Computed values

crystal; symmetry; case; method; remark; defect formation energy [eV]
GaIn2Te2Se; I4mm; neutral Te vacancy (next to 1 Ga and 5 In), 30-atom cell, from the pure elements; LDA; doubtful: it includes the strain energy of another functional's geometry; 1.53
AlNiRuTi; F-43m; neutral Al on the Ti site, 32-atom cell, from the pure elements; HSE06; doubtful: it includes the strain energy of another functional's geometry; -0.05
InSc4YN6; Pm; neutral N vacancy (next to 2 In, 3 Sc and 1 Y), 24-atom cell, from the pure elements; OFR2; doubtful: it includes the strain energy of another functional's geometry; 2.75
Ti2Hf4CN5; P3m1; neutral Hf vacancy (site 4 of 4), 48-atom cell, from the pure elements; PBEsol; -; 5.67
Sn2In4Au3; I-4m2; neutral Au vacancy (next to 4 In and 4 Sn), 45-atom cell, from the pure elements; rev-vdW-DF2; doubtful: it includes the strain energy of another functional's geometry; 0.50
ordered Hf0.5Zr0.25Ti0.25Te2; -; neutral Hf vacancy in a sheet, 36-atom cell, from the pure elements; LDA; doubtful: it includes the strain energy of another functional's geometry; 4.53
NiV3O8; C2; neutral Ni on the vanadium site (site 1 of 2), 24-atom cell, from the pure elements; PBEsol; -; 5.82
GaNiRuMg; F-43m; neutral Mg on the Ga site, 32-atom cell, from the pure elements; HSE06; doubtful: it includes the strain energy of another functional's geometry; 1.24
AlRu2Ta3; P4/mmm; neutral Ta vacancy (next to 4 Al, 4 Ru and 4 Ta), 24-atom cell, from the pure elements; r2SCAN+D3(BJ); -; 2.42
Ba2NH; R3m; neutral H self-interstitial, 28-atom cell, from the pure elements; LDA; doubtful: it includes the strain energy of another functional's geometry; -0.22
Pt2Rh4Sc2B; I4/mmm; neutral Rh on the Pt site, 36-atom cell, from the pure elements; r2SCAN+SOC; doubtful: it includes the strain energy of another functional's geometry; 0.50
AlZnTi2; P4/mmm; neutral C interstitial, 32-atom cell, from the pure elements; LDA; doubtful: it includes the strain energy of another functional's geometry; -0.84
Al2GaP2As; Cm; neutral P vacancy (next to 2 Al and 2 Ga), 36-atom cell, from the pure elements; PBEsol+D3; doubtful: it includes the strain energy of another functional's geometry; 3.75
Pd2Au3AgIn3; P-62m; neutral Ag-on-In antisite, 27-atom cell, from the pure elements; HSE06; doubtful: it includes the strain energy of another functional's geometry; 0.24
ScY2As2; P4/mbm; neutral As self-interstitial, 30-atom cell, from the pure elements; r2SCAN; -; -1.47
IrBa; P63/mmc; neutral Ir vacancy (site 1 of 2), 32-atom cell, Ir-rich; r2SCAN; -; 1.41
Ga8Cu4Y; C2/m; neutral Ga on the Cu site, 26-atom cell, from the pure elements; PET-OMAD-S (machine-learned potential); -; 1.07
Sn2Ti6O; P-3m1; neutral O self-interstitial, 27-atom cell, from the pure elements; LDA; doubtful: it includes the strain energy of another functional's geometry; -4.27
Hf5Ru4Zn; P4/mmm; neutral Zn vacancy, 40-atom cell, from the pure elements; r2SCAN+SOC; doubtful: it includes the strain energy of another functional's geometry; 1.72
SnGe11Si2; Cm; neutral Si self-interstitial, 42-atom cell, from the pure elements; HSE06; doubtful: it includes the strain energy of another functional's geometry; 3.97
NaLaTi2O6; R3; neutral Ti vacancy (site 2 of 2), 40-atom cell, from the pure elements; r2SCAN-L; doubtful: the cell isn't fully relaxed; 14.95
ZnMoTa2; P4/mmm; neutral Ta on the Zn site, 32-atom cell, from the pure elements; PBEsol; -; 0.33
K2SnSe3; P-1; neutral Sn vacancy, 36-atom cell, from the pure elements; r2SCAN+rVV10; doubtful: it includes the strain energy of another functional's geometry; 2.54
Pb7S3Se4; C2/m; neutral Pb vacancy (next to 2 S and 4 Se), 28-atom cell, from the pure elements; HSE06; doubtful: it includes the strain energy of another functional's geometry; 2.66
GeSi5; R3; neutral Ge vacancy (site 1 of 2), 48-atom cell, Si-rich; PBEsol; doubtful; 3.33
ordered ZnS0.125Se0.875; R3m; neutral S on the Se site (site 7 of 7), 48-atom cell, from the pure elements; HSE06; -; -0.16
HfZrNi4; F-43m; neutral Ni vacancy, 24-atom cell, from the pure elements; HSE06; doubtful: it includes the strain energy of another functional's geometry; 2.34
Sc4Y; C2/m; neutral Y on the Sc site, 30-atom cell, Y-rich; HSE06; doubtful: it includes the strain energy of another functional's geometry; 0.24
Al4InCuO8; F-43m; neutral F interstitial, 28-atom cell, from the pure elements; PBEsol; -; -0.47
FeCo2S4; I41/amd; neutral Co vacancy, 28-atom cell, from the pure elements; LDA; doubtful: it includes the strain energy of another functional's geometry; 1.90
Zn5MgS3Te3; P3m1; neutral Zn on the Te site (site 3 of 3), 36-atom cell, from the pure elements; r2SCAN; -; 3.66
Ru2YbGe2; I4/mmm; neutral Yb vacancy, 25-atom cell, from the pure elements; HSE06; doubtful: it includes the strain energy of another functional's geometry; 4.06